Calculated properties

* zincblende CdTe (F-43m), H_{i}-Va_{Te} pair, charge +1, atom: Cd with 3 Te at 2.76 Å, 3.5 Å from the defect: PBEsol ΔSCF on r2SCAN geometries (remark: such values missed their lab check, which had only other elements) change in cadmium 3d binding energy from its perfect-crystal value 0.67 eV
* zincblende InP (F-43m), O_{P}-Cd_{In} pair, charge 0, atom: Cd with 3 P at 2.54 Å and 1 O at 2.69 Å, part of the defect: HSE06 ΔSCF on r2SCAN geometries (remark: such values missed their lab check, which had only other elements; HSE06 may give another structure; one k-point can split like atoms by about 0.3 eV) Cd 3d core-level shift with respect to Cd_In in the -1 charge state 0.77 eV